crystal & symmetry & system & method & energy relative to the C2/c phase [meV atom⁻¹] \\
\hline
SiO2 & P6222 & - & BKS (force field) & -35.86 \\
ferroelectric LiTaO3 & - & relaxed from R3c & MACE-MPA-0 (machine-learned potential) & -52.17 \\